HF2⁻-mediated Si–Ge bond breaking with NH4⁺ participation in the SiGe model compound SiH(GeH3)(OH)-GeH3 in water, microsolvated by 3 additional H2O, c(preassociated etchant) = 1 mol/L, associative path; ωB97M-V/SMD//B3LYP-D4 (remark: this method missed its lab check); electronic energy of the reactant complex relative to the separated reactants -41.5 kJ/mol; electronic energy of the first transition state relative to the separated reactants (Si-F forms) -10.5 kJ/mol; electronic energy of the first intermediate relative to the separated reactants (adduct) -24.3 kJ/mol; electronic energy of the second transition state relative to the separated reactants (Si-Ge breaks) -5.2 kJ/mol; electronic energy of the second intermediate relative to the separated reactants (with the bond broken and a new group on the center) -10.8 kJ/mol; electronic energy of the third transition state relative to the separated reactants (3 H transfers) 3.3 kJ/mol
H-terminated Si(111), reaction GeH3SiH3(g) + H* → GeH3* + SiH4(g) (exchange with a surface group; the molecule's Ge atom gives one of its own H atoms to the leaving group, and takes the surface's) at a surface Si atom, slab area 1.15 nm² per cell; transition-state theory on rev-vdW-DF2//r2SCAN+rVV10 (remark: not checked against measurements); log10 of the rate of crossing the barrier in s⁻¹ (from the gas at 1 Torr, per free site, 400 °C) -5.8; log10 of the rate of crossing the barrier in s⁻¹ (from the gas at 1 Torr, per free site, 600 °C) -3.7; log10 of the rate of crossing the barrier in s⁻¹ (from the gas at 1 Torr, per free site, 800 °C) -2.4; log10 of the rate of crossing the barrier in s⁻¹ (from the gas at 1 Torr, per free site, 1000 °C) -1.4; log10 of the rate constant of crossing the barrier in s⁻¹ (from the adsorbed state, 400 °C) 3.0; log10 of the rate constant of crossing the barrier in s⁻¹ (from the adsorbed state, 600 °C) 5.3
amorphous HfO2 with a surface OH density of 6.7 nm⁻², O atom (bonded to S; accepting an H bond from O) of intact adsorbed SO2, surface concentration Γ = 0.84 nm⁻²; HSE06 ΔSCF on r2SCAN+rVV10 geometries (remark: its lab check passed, but had no case like this; one small patch, and a learned potential made the glass); core-level O 1s binding energy (from the vacuum level of the adsorbate-free surface, calibrated to one measured line) 535.61 eV; core-level O 1s binding-energy shift (relative to the substrate's own line) 1.26 eV
substitutional C on an O site with added H near the amorphous HfO2/amorphous InGaZn4O7 interface, d_int = 3.7 Å (in a-InGaZn4O7, from interface #1); HSE06 (remark: one site in one model; shallow levels aren't counted; the passivant doesn't stay bonded at the defect; includes a wider rearrangement of the stack); stable charge across the gap of amorphous InGaZn4O7 5 e
encounter complex in the gas-phase protolytic reaction of Zr(NH2)3Cl with NH3 yielding Zr(NH2)4 and HCl, multiplicity = 1; ωB97X-D3(BJ); Zr-Cl distance (bond that the reaction breaks) 2.43 Å; Zr-Cl Mayer bond order (bond that the reaction breaks) 0.88; H-N distance (bond that the reaction breaks) 1.02 Å; H-N Mayer bond order (bond that the reaction breaks) 0.97; Zr-N distance (bond that the reaction forms) 2.48 Å; Zr-N Mayer bond order (bond that the reaction forms) 0.27
ZnTe (space group F-43m) doped with 5.6×10²⁰ cm⁻³ Br occupying 3.12% of the Te sublattice, periodically arranged neutral impurities, cell dimensions from r2SCAN+rVV10 for the undoped crystal, no spin-orbit interaction; r2SCAN (remark: the same calculation in HSE06 missed its lab check; the Fermi level is uncertain; the sampled k-points may miss some valleys); Fermi level above the valence band edge 2.438 eV; rise of the absorption edge 0.632 eV
an antiparallel bilayer of GaSe-type AlSe on HfSe2 sliding from AbC AccA to AbC BaaB stacking, sites lettered from the bottom, anions in capitals, strained to a common lattice; rev-vdW-DF2 (remark: not checked against measurements); lattice constant 3.745 Å; change in the electrostatic potential step (vacuum above minus below) -86.7 mV; switchable 2D polarization (half the magnitude of the change in the vertical dipole per area) 0.384 pC/m
monoclinic ZrO2, Rh_Zr defect, charge -2, spin 1/2, about C1 symmetry, nucleus: O with 2 Zr at 1.98 to 2.00 Å and 1 Rh at 2.19 Å, 2.19 Å from the atom with the most spin; HSE06 (remark: this charge is never the stable one); net p spin on the atom (in its PAW sphere) 0.069 electrons